Computed values

When Sr2CdBi2 (Cmc21) is calculated with PET-OMat-S (machine-learned potential), the G_Hill is 15.32 GPa, the Young's modulus (Voigt–Reuss–Hill average) is 38.36 GPa, the Hill-averaged Poisson ratio is 0.252, the longitudinal wave speed c_L in a polycrystal is 2.681 km s⁻¹, the transverse elastic wave velocity in the polycrystal is 1.543 km s⁻¹ and the Θ_D (elastic) is 153.9 K.
When tetragonal LiAlSnS₄ (I4̄, #82) is calculated with HISS, the mean atomic volume is 23.1 Å3/atom.
When FrKTiCl6 (F-43m) is calculated with EV93 (remark: doubtful), the m_e* is 3.39 mₑ.
We ran LDA on orthorhombic MnNiO₂ (Cmmm, #65) and found that its net magnetization is 1.07 μB/atom.
We ran r²SCAN on orthorhombic ordered Mo₀.₅W₀.₅Al₂ (Cmmm, #65) and found that its mean atomic volume is 15.2 Å3/atom.
We ran HSE06 on orthorhombic Zr₅Ir (Cmmm, #65) and found that its lowest zone-centre optic mode frequency (negative when imaginary) is -101.3 cm-1.
We ran r²SCAN on NiIn2 (I4/mcm) and found that its density of electronic states g(E) within roughly 0.4 eV on either side of the Fermi level is 0.461 states/eV per atom.
When monoclinic Y₂BiSbSe₆ (Pm, #6) is calculated with GLLB-SC, the m_e* is 0.62 mₑ.
When ZrScV10 (C2/m) is calculated with r²SCAN, the calculated energy band gap is 0.00 eV.
When tetragonal Sr₂Au₂SSeF₂ (P4mm, #99) is calculated with HSE06, the calculated minimum vertical band gap is 1.334 eV.
When tetragonal MgCdZn₂Se₄ (I4̄2m, #121) is calculated with r²SCAN, the m_e* is 0.15 mₑ.
When BiSb3Te6 (Cm) is calculated with SCAN+rVV10, the E_f is -0.11 eV per atom.